GGA-PBE gives N<sub>2</sub>SiZn (P3m1, no. 156) (remark: doubtful) an orientationally averaged electronic relative permittivity ε<sub>r</sub>,∞ of 6.132.
HSEsol gives a sheet of ScAlSe3 (P3m1) (1 layer) (remark: doubtful) an ionization energy of 4.91 eV.
GGA-PBEsol predicts that a neutral Al vacancy defect (next to 3 Ag and 9 Al) in intermetallic AgAl<sub>6</sub> (C2/m, no. 12) (calculated in a cell of 28 atoms) has an electronic density of states near the Fermi level (within about 0.4 eV) of 0.424 states/eV per atom.
MACE-MPA-0 (machine-learned potential) predicts that a neutral Na vacancy defect (site 3 of 3) in sodium bismuth oxide (Na<sub>3</sub>BiO<sub>4</sub>) (P2/c, no. 13) (relative to the pure elements, supercell of 32 atoms) has a formation energy E<sub>f</sub> of 3.49 eV.
GGA-PBE gives intermetallic Co<sub>2</sub>GaSn (P4/mmm, no. 123) an electronic density of states near the Fermi level (within about 0.2 eV) of 0.433 states/eV per atom, a mean carrier speed at the Fermi energy of 4.690 10⁵ m/s, a spin polarization around the Fermi energy of 19.10 % and a largest single-site spin moment (m<sub>max</sub>) of 0.736 μB.
PW91 predicts that HfNbO4 (#59) has a calculated band gap E<sub>g</sub> of 0.00 eV.
PBEsol+D3 predicts that a two-dimensional (2D) nanosheet of 6H-CdI<sub>2</sub> (P3m1, no. 156) (layer count 3) has an ionization energy of 6.24 eV.
PET-OMAD-S (machine-learned potential) predicts that the (11-20) face of sudburyite (PdSb) (P6<sub>3</sub>/mmc, no. 194) (6.1-Å-thick slab) has a surface energy σ of 0.88 J/m2.
GGA-PBEsol predicts that a Hf atom occupying a Ti lattice site in G-phase Ge<sub>7</sub>Ni<sub>16</sub>Ti<sub>6</sub> (substituted fraction x = 1/6) has an electronic density of states near the Fermi level (within about 0.4 eV) of 0.691 states/eV per atom.
GGA-PBE predicts that CdZn4Se5 (I-4m2) has a unit-cell parameter a of 4.112 Å, a lattice constant c of 29.29 Å, a density ρ of 5.157 g/cc, a mean nearest-neighbour distance of 2.508 Å and a min. internuclear distance of 2.488 Å.
PBEsol+D3 predicts that a two-dimensional (2D) nanosheet of rhombohedral BiI<sub>3</sub> (R-3, no. 148) (1 ML) has an E<sub>vac</sub> − E<sub>CBM</sub> of 3.98 eV.
WC gives the (11-20) face of niobium vanadium nitride (NbVN<sub>2</sub>) (P3m1, no. 156) (9.3-Å-thick slab) an electronic density of states near the Fermi level (within about 0.2 eV) of 0.752 states/eV per atom.